Calculated properties

compound	case	theory	remark	Fermi level above the amorphous InGaZnO4 VBM at which charge states +2 and +1 have equal formation energy [eV]
substitutional C on the O site plus added H near the a-SiO2/a-InGaZnO4 heterointerface (interface model 2)	z = 6.6 Å into amorphous InGaZnO4, with z = 0 at interface 1	TASK	one site in one model; a metastable level in HSE06; includes a wider rearrangement of the stack; the same calculation in HSE06 missed its lab check	1.37
V_O + Se near the interface of a-Al2O3 on a-InGaZnO4	z = 0.2 Å into amorphous InGaZnO4, with z = 0 at interface 1	TASK	one site in one model; a metastable level in HSE06; the glass itself may hold the carrier; includes a wider rearrangement of the stack; its depth differs with its charge; the same calculation in HSE06 missed its lab check	1.91